| compound | symmetry | system | theory | remark | result |
|---|---|---|---|---|---|
| amorphous In-Ga-Zn-O (In:Ga:Zn = 3:1:1) | - | O atom (bonded to 1 In and 2 Ga; to 2 In and 2 Ga without the defect; 3.23 Å from the defect) at an O vacancy (charge 0; the missing O was bonded to 2 In and 1 Ga; nearest metals In at 1.4 Å, Ga at 1.8 Å, In at 2.9 Å, In at 3.3 Å and Zn at 3.5 Å) | HSE06 on r2SCAN geometries | such values missed their lab check; a learned potential made the glass; includes a lasting rearrangement of the glass | C_Q(¹⁷O) 5.32 MHz |
| Si0.5Ge0.5(100) surface with every dimer capped by OH at Si and H at Ge, on alternating sides of the row | - | reaction O-H* + InMe3 → O-InMe2* + CH4 (first ligand exchange), in-plane supercell area 1.22 nm² | transition-state theory on ωB97M-V//r2SCAN+rVV10 with a CCSD(T) cluster correction | r2SCAN+rVV10 missed its lab check on barriers; one random arrangement of the alloy | log10 of the rate constant in s⁻¹ from the adsorbed state at 300 °C 5.2; log10 of the rate constant in s⁻¹ from the adsorbed state at 400 °C 6.4 |
| h-BN | #194 | Al atom occupying a B lattice site (Al_B), at the measured lattice, charge -1, spin 1/2, about Cs symmetry, nucleus: B with 3 N at 1.44 to 1.45 Å, 2.53 Å from the atom with the most spin, mean of 2 alike | r2SCAN on HSE06 geometries | this charge is never the stable one | nuclear quadrupole coupling constant of ¹¹B 3.65 MHz; ∫(ρ↑ − ρ↓) dV over the atom's Voronoi cell 0.024 electrons |
| amorphous GaZnO_x (Ga/Zn = 5/1) | - | Ga atom (bonded to 4 O; to 5 O without the defect; 2.34 Å from the defect) at an O vacancy (charge +2; the missing O was bonded to 4 Ga; nearest metals Ga at 2.0 Å, Ga at 2.1 Å, Ga at 2.3 Å, Ga at 2.4 Å and Ga at 3.6 Å) | LAK on r2SCAN geometries | such values missed their lab check; a learned potential made the glass; the sign means little, as η is near 1 | quadrupole interaction constant C_Q of the ⁷¹Ga nucleus -9.2 MHz |
| gaseous MoO(CH3O)2Cl2 | - | - | ωB97X-D3(BJ) | - | dipole moment 2.80 D |
| gaseous Nb(SiMe3)F4 | - | name: tetrafluoro(trimethylsilyl)niobium | ωB97M-V//ωB97X-D3(BJ) | not checked against measurements | ionization energy without geometry relaxation 9.29 eV; adiabatic ionization energy (AIE) including structural rearrangement of the cation 6.96 eV; EA_vert 0.97 eV; adiabatic electron affinity (EA_a) 1.83 eV; vertical photodetachment energy of the anion 2.47 eV |
| AlSb (F-43m) with Te on 3.12% of the Sb sites (5.4×10²⁰ cm⁻³) | - | periodic array of neutral dopants, at the undoped r2SCAN+rVV10 lattice, no spin-orbit coupling | LAK on r2SCAN geometries | the same calculation in HSE06 missed its lab check | theoretical doped-minus-undoped band gap difference using the host-like band edges 0.004 eV |
| Ge(111), with one H on each top Ge atom | - | etch step (*Ge)SiH(OH)2 + H2O(g) → *GeH + SiH(OH)3(g) (H2O breaking the last Si-Ge back bond), 1.25 nm² cell | r2SCAN+rVV10 | - | product Ge-H bond length (new bond) 1.54 angstrom |
| wurtzite-structure GaN containing 8.33 at.% lithium and 16.7 at.% zirconium relative to total cations | - | zero stress, one Ga36Zr8Li4N48 special quasirandom structure (SQS), single-domain | LDA | not checked against measurements | stiffness matrix element C11 279 GPa; stiffness matrix element C12 129 GPa; stiffness matrix element C13 108 GPa; stiffness matrix element C33 243 GPa; stiffness matrix element C44 73 GPa |
| homogeneous gas-phase protolytic reaction between RuF5 and CH3OH producing Ru(CH3O)F4 and HF | - | - | PBE0-D3(BJ)//ωB97X-D3(BJ) | the same calculation in ωB97M-V missed its lab check on activation energies; the saddle lies below the separated products | ΔH‡(298 K) from separated reactants on the quartet surface -89.8 kJ mol⁻¹ |
| ordered Hf0.5Zr0.5O2 | #7 | complex of a Ta atom occupying a Hf lattice site and an Y atom occupying a Zr lattice site (Ta_Hf–Y_Zr), polar orthorhombic phase, Hf and Zr in alternate (001) planes, charge -1, spin 1/2, about C1 symmetry, nucleus: Zr with 7 O at 2.05 to 2.25 Å, 3.46 Å from the atom with the most spin | r2SCAN on HSE06 geometries | hardly checked against measurements for such a metal; the isotropic part lacks core polarization; in a test radical the isotropic part was over 25% off the all-electron value | ⁹¹Zr anisotropic hyperfine coupling constant b (A∥ = a + 2b) -0.57 MHz |
| C | Fd-3m | La on C's site, neutral, 1 unpaired electron, 1e20 defects/cm³ | PBEsol (partly with r2SCAN force constants) + T-matrix and Boltzmann transport | the same calculation in r2SCAN missed its lab check; leaves out scattering by the defect's spin or reorientation; rough, as its electronic state depends on the k-points; the force constants are rough; sensitive to a small gap between the defect's levels | κ_lat at 300 K with the defects modeled as pure mass disorder 513 W m⁻¹ K⁻¹; lattice thermal conductivity at 300 K with defect scattering from force-constant changes only 579 W m⁻¹ K⁻¹ |